Simulation summary

Within HSE06, Al8P3As2Sb3 [Cm] is found to have a calculated maximum gap around the Fermi energy of 1.122 eV and a calculated energy gap between occupied and unoccupied states of 1.122 eV. Within r2SCAN+D3(BJ), a neutral vacancy on the S sublattice (site 6 of 6) in Mo$_3$VS$_6$Se$_2$ [Cm] (24-atom supercell, referenced to the pure elements) is found to have an energy of formation of 3.10 eV. Cl at the Se position in Nb$_5$Se$_4$ [I4/m] (on 1 of 12 sublattice sites) was studied in PBEsol, where its energy of substitution equals 1.18 eV. Within MACE-MPA-0 (machine-learned potential), Na2Sc2Ti3SnO12 [R3] is found to have a formation energy of -2.90 eV/atom. C at the B position in V$_5$BGe$_3$ [P6$_3$/mcm] (on 1 of 4 sublattice sites) was studied in PBEsol, where its energy of substitution equals 0.35 eV. Within LDA, the (001) surface of IrPt$_8$ [I4/mmm] (5.8 Å thick film) (remark: doubtful: it includes the strain energy of another functional's geometry) is found to have a specific surface energy of 2.80 J/m^2. Within vdW-DF-C09, the (110) surface of Ag$_3$Al$_7$ [C2/m] (11.5 Å thick film) (remark: doubtful: it includes the strain energy of another functional's geometry) is found to have a specific surface energy of 1.24 J/m^2. A neutral vacancy on the Te sublattice (site 4 of 6) in BiSb$_2$GaTe$_6$ [Cm] (simulation box of 30 atoms) was studied in HSE06 (remark: doubtful: the average over energy may be far from the value at the Fermi level itself, and can even change the other way), where its average DOS within approximately ±0.4 eV of the Fermi level equals 0.248 states/eV per atom. Within r2SCAN, the (0001) surface of Nb3W [R-3m] (4.6 Å film) is found to have a mean nearest-neighbor separation of 2.546 Å, a vertical distance between the film's topmost and bottommost nuclei of 3.345 Å and a smallest interatomic separation of 2.365 Å. The (11$\bar{2}$0) surface of Na$_4$AgI$_5$ [R$\bar{3}$m] (4.5 Å thick film) was studied in r2SCAN, where its calculated smallest direct gap equals 3.455 eV. V_{Ba}^0 in Ba2LaRuO6 [R-3, No. 148] (cell size N_atoms = 30) was studied in HSE06 (remark: not the ground state), where its calculated energy gap between occupied and unoccupied states equals 0.231 eV, its net spin magnetic moment per cell equals 7 μB and its maximum atom-resolved spin moment equals 1.876 μB. Ce substituting for W in hexagonal WSi2 [P6222] (1 in 9) was studied in mBEEF (remark: doubtful: it includes the strain energy of another functional's geometry), where its energy of substitution equals 2.76 eV. Within PBEsol, a neutral vacancy on the Ge sublattice (site 2 of 7) in Sn$_5$Ge$_7$ [P3m1] (36-site supercell, μ_Sn at the Sn-rich limit) is found to have an energy of formation of 1.63 eV. Within HSE06, the (010) surface of ordered Mg$_{0.5}$Cd$_{0.5}$S [Cm] (6.1 Å thick film) is found to have a mean nearest-neighbor separation of 2.421 Å, a vertical distance between the film's topmost and bottommost nuclei of 4.365 Å and a smallest interatomic separation of 2.359 Å. Within PET-MAD-S 1.6 (machine-learned potential), the (010) surface of BaCF [C2/m] (4.3 Å thick film) is found to have a specific surface energy of 0.51 J/m^2. The (11$\bar{2}$0) surface of Fe$_3$Co$_2$Ni$_2$ [R3m] (6.2 Å thick film) was studied in r2SCAN, where its calculated electronic band gap equals 0.00 eV.